Computed values

Task: estimate the SG4 result for orthorhombic CdHg3ZnSe5(010) surface (Imm2, no. 44) (8.5 Å slab) (remark: doubtful: it includes the strain energy of another functional's geometry).
Answer: surface energy 0.2 J/m²

Q: What does N12 give for SrIr2Si2 (Fmmm)?
A: The density of states within about 0.4 eV of the Fermi level is 0.294 states/eV per atom.